* Sn3Ti7O20 (Cmmm, No. 65), 119Sn Mössbauer spectroscopy: DFT (r2SCAN) mean isomer shift δ with respect to CaSnO3 or SnO2 0.06 mm/s
* Sr2GaSn6 (Amm2), 119Sn Mössbauer spectrum: DFT (r2SCAN) mean isomer shift δ with respect to CaSnO3 or SnO2 2.33 mm/s
* LaAuSn2 (P21/m), 119Sn Mössbauer spectrum: DFT (r2SCAN) mean isomer shift δ with respect to CaSnO3 or SnO2 2.04 mm/s
* Sn3Au2 (C2/m, No. 12), 119Sn Mössbauer spectroscopy: DFT (r2SCAN) mean isomer shift δ with respect to CaSnO3 or SnO2 2.51 mm/s